Computed values

According to DFT (r2SCAN), KRbGa<sub>2</sub>Te<sub>4</sub> (I422, No. 97) has a calculated band gap E<sub>g</sub> of 1.11 eV.
According to DD-r²SCANH, BaCu<sub>2</sub>HfSe<sub>4</sub> (I222, No. 23) has a calculated band gap E<sub>g</sub> of 2.50 eV.